[r²SCAN] Al3Ti (I4/mmm, #139), V_Al–S complex, most favorable of the nonequivalent Al sites, S surrounded by 4 Ti and 8 Al, counting the cost of creating the vacancy, S supplied by H2S with H2 evolution, Al chemical potential from its elemental phase (remark: not checked against measurements): E_sol (no ZPE) = 0.16 eV, dissolution energy including zero-point vibrational energy = 0.07 eV
[r²SCAN] Mo2C (Pbcn), interstitial F, most stable site, F next to 3 Mo and 1 C, F taken from HF with release of H2 (remark: not checked against measurements): E_sol (no ZPE) = 3.12 eV, dissolution energy including zero-point vibrational energy = 3.06 eV
[PBEsol on r2SCAN geometries] Ni2Si (Pnma, #62), tantalum-for-nickel substitution (Ta_Ni), lowest-energy inequivalent site (remark: not checked against measurements): solution energy of Ta relative to bulk Ta and bulk Ni = 1.29 eV
[RPBE on rescaled r2SCAN geometries] CoSi (P213, #198), V_Si–B complex, B with 7 Co and 6 Si neighbors, incl. vacancy formation, μ_B from B2H6 with H2 released, μ_Si from pure Si (remark: not checked against measurements): E_sol (no ZPE) = 1.72 eV, ΔE_sol (with r2SCAN ZPE correction) = 1.34 eV
[PBEsol on r2SCAN geometries] an extra Rh atom in amorphous SiOₓ with x = 1.5, charge 0, mean over cells' lowest sites (remark: not checked against measurements; the glass is a bond-switching model; the glass settled further in some cells): solution energy relative to bulk Rh = 1.42 eV, dissolution energy with respect to a free Rh atom = -5.26 eV
[r²SCAN] an extra Ge atom in amorphous Ru37Ta37N26, relaxed from the largest voids, mean over sites (remark: not checked against measurements; a learned potential made the glass): solution energy relative to bulk Ge = 1.15 eV
[PBEsol on r2SCAN geometries] W (Im-3m, #229), substitutional antimony (Sb_W) (remark: not checked against measurements): solution energy of Sb relative to bulk Sb = 1.90 eV
[RPBE on r2SCAN geometries] Pd2Si (P-62m), Sn on Si's site, the lowest of the inequivalent sites, rich limits set by the pure elements or spontaneous vacancies, ignoring other compounds (remark: not checked against measurements): heat of solution of bulk tin at the Pd-rich limit = -1.56 eV, heat of solution of bulk tin at the Si-rich limit = 0.42 eV
[RPBE on r2SCAN geometries] Nb4N3 (I4/mmm, #139), gallium-for-nitrogen substitution (Ga_N), most stable of the symmetry-inequivalent sites, chemical-potential limits from the pure elements or the onset of spontaneous vacancies, other compounds neglected (remark: not checked against measurements): heat of solution of bulk gallium at the Nb-rich limit = 3.88 eV, heat of solution of bulk gallium at the N-rich limit = 5.70 eV
[r²SCAN] Al2Cu (I4/mcm, #140), osmium-for-copper substitution (Os_Cu), Δμ_i ≤ 0 and vacancy E_f ≥ 0 as the only bounds on the rich limits, no limits from other compounds (remark: not checked against measurements): heat of solution of bulk osmium at the Cu-rich limit = -0.49 eV, heat of solution of bulk osmium at the Al-rich limit = -0.97 eV
[RPBE on r2SCAN geometries] Si_i in amorphous NbN, inserted into the largest voids, then relaxed, average over sites (remark: not checked against measurements; a learned potential made the glass; the glass settled further at some sites): solution energy relative to bulk Si = 0.72 eV
[RPBE on r2SCAN geometries] Zn_i in amorphous Mo2C, inserted into the largest voids, then relaxed, average over sites (remark: not checked against measurements; a learned potential made the glass): solution energy relative to bulk Zn = 1.73 eV
[r²SCAN] Mo_i in amorphous ZrSiO4, defect charge +1, E_F at mid-gap, mean over cells (lowest-energy site in each) (remark: not checked against measurements; a learned potential made the glass): solution energy relative to bulk Mo = 2.26 eV, dissolution energy with respect to a free Mo atom = -3.36 eV
[RPBE on r2SCAN geometries] Ta2C (P-3m1), Li on Ta's site, rich limits set by the pure elements or spontaneous vacancies, ignoring other compounds (remark: not checked against measurements): heat of solution of bulk lithium at the Ta-rich limit = 2.84 eV, heat of solution of bulk lithium at the C-rich limit = 1.85 eV
[RPBE on r2SCAN geometries] TiB2 (P6/mmm, #191), cadmium at an interstitial site (Cd_i) (remark: not checked against measurements; may not be converged with the cell's size; it pushes an atom of B off its site): solution energy of Cd relative to bulk Cd = 12.84 eV
[r²SCAN] NbSi2 (P6222, #180), platinum-for-niobium substitution (Pt_Nb) (remark: not checked against measurements): solution energy of Pt relative to bulk Pt and bulk Nb = 1.91 eV
[r²SCAN] Ni3Si (Pm-3m, #221), cobalt-for-nickel substitution (Co_Ni) (remark: not checked against measurements): solution energy of Co relative to bulk Co and bulk Ni = 0.39 eV
[rev-vdW-DF2 on r2SCAN+rVV10 geometries] amorphous Y2Si2O7, one N2 molecule, at one cell's lowest site, centred 2.34 Å from the nearest atom of the undisturbed glass, closest contact N to O 2.45 Å (remark: not checked against measurements; a learned potential made the glass): energy of solution from the gas phase (negative if energetically favourable) = 0.61 eV
[RPBE on r2SCAN geometries] Al2Pt (Fm-3m, #225), manganese-for-aluminum substitution (Mn_Al), Δμ_i ≤ 0 and vacancy E_f ≥ 0 as the only bounds on the rich limits, no limits from other compounds (remark: not checked against measurements): heat of solution of bulk manganese at the Pt-rich limit = -0.18 eV, heat of solution of bulk manganese at the Al-rich limit = 1.14 eV
[PBEsol on r2SCAN geometries] one excess Co atom in amorphous carbon hydrogenated to 36 at.% H, defect charge +1, E_F at mid-gap, mean over cells (lowest-energy site in each) (remark: not checked against measurements; the glass is a bond-switching model): solution energy relative to bulk Co = 2.62 eV, dissolution energy with respect to a free Co atom = -3.21 eV
[RPBE on r2SCAN geometries] TaSi2 (P6222, #180), calcium-for-silicon substitution (Ca_Si) (remark: not checked against measurements): solution energy of Ca relative to bulk Ca and bulk Si = 3.50 eV
[r²SCAN] TiSi (Pnma, #62), manganese at an interstitial site (Mn_i) (remark: not checked against measurements): solution energy of Mn relative to bulk Mn = 3.20 eV
[optB86b-vdW on r2SCAN geometries] TiSi2 (Fddd), Bi on Ti's site, rich limits set by the pure elements or spontaneous vacancies, ignoring other compounds (remark: not checked against measurements): heat of solution of bulk bismuth at the Ti-rich limit = 5.78 eV, heat of solution of bulk bismuth at the Si-rich limit = 4.12 eV
[RPBE on r2SCAN geometries] AlOs (Pm-3m, #221), potassium-for-osmium substitution (K_Os), Δμ_i ≤ 0 and vacancy E_f ≥ 0 as the only bounds on the rich limits, no limits from other compounds (remark: not checked against measurements): heat of solution of bulk potassium at the Os-rich limit = 5.46 eV, heat of solution of bulk potassium at the Al-rich limit = 4.74 eV
[DD-PBE0 on r2SCAN geometries] densified a-SiO2 with one extra Ir atom, defect charge -1, E_F at mid-gap, mean over cells (lowest-energy site in each) (remark: not checked against measurements; the glass is a bond-switching model): dissolution energy with respect to a free Ir atom = 0.16 eV
[r²SCAN] NbC (Fm-3m, #225), titanium-for-niobium substitution (Ti_Nb) (remark: not checked against measurements): solution energy of Ti relative to bulk Ti and bulk Nb = -0.93 eV
[r2SCAN+rVV10 on rescaled r2SCAN geometries] Re (P63/mmc), interstitial N, most stable site, N next to 6 Re, N taken from NH3 with release of H2 (remark: the same calculation in r2SCAN missed its lab check on heats of solution): E_sol (no ZPE) = 1.06 eV, ΔE_sol (with r2SCAN ZPE correction) = 0.65 eV
[RPBE on r2SCAN geometries] TaC (Fm-3m), Fe on C's site (remark: not checked against measurements): solution energy of Fe relative to bulk Fe and diamond = 3.88 eV
[optB86b-vdW on r2SCAN geometries] Ta (P42/mnm, #136), rhodium at an interstitial site (Rh_i) (remark: not checked against measurements): solution energy of Rh relative to bulk Rh = 1.71 eV
[RPBE on r2SCAN geometries] ZrC (Fm-3m, #225), germanium-for-carbon substitution (Ge_C), Δμ_i ≤ 0 and vacancy E_f ≥ 0 as the only bounds on the rich limits, no limits from other compounds (remark: not checked against measurements): heat of solution of bulk germanium at the Zr-rich limit = 1.85 eV, heat of solution of bulk germanium at the C-rich limit = 2.72 eV
[RPBE on r2SCAN geometries] ZrSi2 (Cmcm, #63), ruthenium-for-silicon substitution (Ru_Si), lowest-energy inequivalent site (remark: not checked against measurements): solution energy of Ru relative to bulk Ru and bulk Si = 0.64 eV
[RPBE on r2SCAN geometries] W2C (P-31m), In on W's site (remark: not checked against measurements): solution energy of In relative to bulk In and bulk W = 2.89 eV